First-principles data

PBEsol ΔSCF on r2SCAN+rVV10 geometries gives a Zn atom (bonded to 2 C, and to O of the surface) of intact adsorbed ZnEt2 on MgO(111) after surface hydroxylation, with 13.1 OH/nm² in bridging positions (surface coverage 1.09 nm⁻²) (remark: not checked against measurements) a core-level Zn 2p3/2 binding-energy shift (relative to Zn bonded to 2 C in gaseous ZnEt2) of -3.72 eV.
PBEsol ΔSCF on r2SCAN+rVV10 geometries predicts that a surface Zn atom (bonded to 4 O; 1.3 Å below the adsorbate-free surface's top heavy atom; one of 3 alike) beside intact adsorbed Hf(NMe2)4 on ZnO(0001) (wurtzite, hydroxylated, 5.6 bridging OH/nm²) (surface coverage 0.92 nm⁻²) (remark: its lab check passed, but had no case like this; the slab has an unscreened polarization field; the slab's own field lowers the top's lines by roughly 0.2 eV against the substrate's; a bond of the surface opens; less sure, as electrons probably drifted into a level that the hole pulls down) has a core-level Zn 2p3/2 binding-energy shift (relative to the substrate's own line) of 0.40 eV.
r2SCAN ΔSCF on r2SCAN+rVV10 geometries predicts that a Zn atom (in HOZn; bonded to O, and to 2 O of the surface) of the adsorbed product of the step O-ZnEt* + H2O → O-Zn(OH)* + C2H6 (earlier: ZnEt2 binds at O-H and loses Et as C2H6) on rutile SnO2(110) hydroxylated to 4.7 terminal OH and 4.7 bridging OH per nm² (surface coverage 0.78 nm⁻²) (remark: not checked against measurements; the product may have lower forms) has a core-level Zn 2p3/2 binding-energy shift (relative to Zn bonded to 2 C in gaseous ZnEt2) of -0.94 eV, an initial-state part of the Zn 2p3/2 shift (relative to Zn bonded to 2 C in gaseous ZnEt2) of -0.38 eV and a final-state (screening) part of the Zn 2p3/2 shift (relative to Zn bonded to 2 C in gaseous ZnEt2) of -0.56 eV.